Calculated properties

## ZrCoC (space group P-62m), (10-10) surface, 20.6 Å film
DFT-PBEsol results
surface energy per unit area: 2.55 J/m2

## SrMg2Ag2Sn2 (space group R-3m), (10-10) surface, 6.8 Å film
DFT-r2SCAN results
surface energy per unit area: 0.95 J/m2

## InBiTe2 (space group #166), (11-20)-oriented surface, 6.7 Å thick layer
PET-OMat-S (machine-learned potential) results
surface energy per unit area: 0.34 J/m2

## CaRhSb2 (space group P4/nmm), (100) surface, 10.8 Å film
vdW-DF3-opt1 results
remark: doubtful: it includes the strain energy of another functional's geometry
surface energy per unit area: 0.88 J/m2

## cubic SnTe, (11-20)-oriented surface, 17.8 Å thick layer
DFT-PBEsol results
surface energy per unit area: 0.35 J/m2

## PtGeS (space group #29), (110)-oriented surface, 8.3 Å thick layer
DFT-PBEsol results
surface energy per unit area: 1.55 J/m2

## CdGaNO (space group Pca21), (100) surface, 11.6 Å film
DFT (LDA) results
remark: doubtful: it includes the strain energy of another functional's geometry
surface energy per unit area: 1.36 J/m2

## Ta4Ga2N (space group Pbam), (100) surface, 3.6 Å film
r2SCAN+SOC results
remark: doubtful: it includes the strain energy of another functional's geometry
surface energy per unit area: 2.61 J/m2

## Au2Ag6Sb (space group Immm), (010) surface, 17.4 Å film
WC results
remark: doubtful: it includes the strain energy of another functional's geometry
surface energy per unit area: 1.20 J/m2

## Ti5Ta (space group #189), (10-10)-oriented surface, 17.4 Å thick layer
DFT-HSE06 results
remark: doubtful: it includes the strain energy of another functional's geometry
surface energy per unit area: 1.96 J/m2

## TiVW (space group P4/nmm), (100) surface, 9.3 Å film
DFT (LDA) results
remark: doubtful: it includes the strain energy of another functional's geometry
surface energy per unit area: 2.97 J/m2

## PaCl4 (space group #141), (110)-oriented surface, 11.7 Å thick layer
DFT-PBEsol results
surface energy per unit area: 0.22 J/m2

## Ga3N2P (space group #44), (100)-oriented surface, 8.5 Å thick layer
DFT-PBEsol results
surface energy per unit area: 1.06 J/m2

## TlZnCl3 (space group #12), (001)-oriented surface, 4.9 Å thick layer
r2SCAN+SOC results
remark: doubtful: it includes the strain energy of another functional's geometry
surface energy per unit area: 0.06 J/m2

## Sr3RuC4 (space group C2/m), (010) surface, 9.4 Å film
DFT-HSE06 results
remark: doubtful: it includes the strain energy of another functional's geometry
surface energy per unit area: 1.14 J/m2

## Mg2Au9 (space group #12), (001)-oriented surface, 18.7 Å thick layer
MS1 results
remark: doubtful: it includes the strain energy of another functional's geometry
surface energy per unit area: 1.16 J/m2